Simulation summary

Calculations on UPb₂Tl₂Se₆ (C2/m, #12) with r2SCAN+rVV10 yield an average Bader charge of Tl of 0.58 e, an average Bader charge of Pb of 0.96 e, an average Bader charge of U of 1.95 e and an average Bader charge of Se of -0.84 e.
Calculations on SnPd₂IrSc₄ (R-3m, #166) with r²SCAN yield an average Bader charge of Sc of 1.56 e, an average Bader charge of Ir of -2.30 e, an average Bader charge of Pd of -1.39 e and an average Bader charge of Sn of -1.16 e.
With r2SCAN+rVV10, we obtain for C₂₂H₂₂O₄ (P-1, #2) an average Bader charge of C of 0.16 e, an average Bader charge of H of 0.06 e and an average Bader charge of O of -1.19 e.
With r²SCAN, we obtain for Rh₅V₄ (I4/mmm, #139) an average Bader charge of V of 0.90 e and an average Bader charge of Rh of -0.72 e.
Calculations on Ir₂NbTiCa (I-4m2, #119) with r²SCAN yield an average Bader charge of Ca of 1.41 e, an average Bader charge of Ti of 1.41 e, an average Bader charge of Nb of 1.13 e and an average Bader charge of Ir of -1.98 e.
With r²SCAN, we obtain for PuLa₃S₄ (C2/m, #12) an average Bader charge of La of 1.59 e, an average Bader charge of Pu of 1.46 e and an average Bader charge of S of -1.56 e.
With r2SCAN+rVV10, we obtain for UTl₂GeS₄ (P2/m, #10) an average Bader charge of Tl of 0.59 e, an average Bader charge of U of 2.06 e, an average Bader charge of Ge of 0.92 e and an average Bader charge of S of -1.04 e.
With r2SCAN+rVV10, we obtain for struvite-type TlMgPO₄·6H₂O an average Bader charge of Tl of 0.83 e, an average Bader charge of Mg of 1.78 e, an average Bader charge of H of 0.64 e, an average Bader charge of P of 3.86 e and an average Bader charge of O of -1.42 e.
With r2SCAN+U, we obtain for FeV3O8 (Cm) an average Bader charge of Fe of 1.95 e, an average Bader charge of V of 2.26 e and an average Bader charge of O of -1.09 e.
With r2SCAN+U, we obtain for ZnCu₃F₇ (R3m, #160) an average Bader charge of Cu of 1.24 e, an average Bader charge of Zn of 1.49 e and an average Bader charge of F of -0.75 e.
Calculations on TaLiNa₂S₄ (P-42m, #111) with r2SCAN+rVV10 yield an average Bader charge of Na of 0.87 e, an average Bader charge of Li of 0.89 e, an average Bader charge of Ta of 2.03 e and an average Bader charge of S of -1.16 e.
With r²SCAN, we obtain for AlPt₂La (P6₃/mmc, #194) an average Bader charge of La of 1.65 e, an average Bader charge of Pt of -1.76 e and an average Bader charge of Al of 1.87 e.
Calculations on RhZrMg (Pnma, #62) with r²SCAN yield an average Bader charge of Mg of 1.49 e, an average Bader charge of Zr of 1.38 e and an average Bader charge of Rh of -2.87 e.
Calculations on InScGe (Cmcm, #63) with r²SCAN yield an average Bader charge of Sc of 1.49 e, an average Bader charge of In of -0.12 e and an average Bader charge of Ge of -1.36 e.
With r²SCAN, we obtain for PtPd₃Sr₆ (P2₁/m, #11) an average Bader charge of Sr of 1.18 e, an average Bader charge of Pd of -1.73 e and an average Bader charge of Pt of -1.88 e.
Calculations on In₂FeTi₆ (Amm2, #38) with r²SCAN yield an average Bader charge of Ti of 0.88 e, an average Bader charge of Fe of -2.33 e and an average Bader charge of In of -1.49 e.